First-principles data

Calculations on a vacancy of O next to a vacancy of O in wurtzite ZnO (P63mc) (charge +1, spin 1/2, about C1 symmetry, nucleus: Zn with 3 O at 1.94 to 1.95 Å, with the most spin) with r2SCAN on HSE06 geometries (remark: this charge is never the stable one; the isotropic part lacks core polarization) yield a ⁶⁷Zn Fermi contact parameter a of 99.6 MHz and a ⁶⁷Zn dipolar hyperfine coupling T (A∥ = a_iso + 2T) of 6.42 MHz.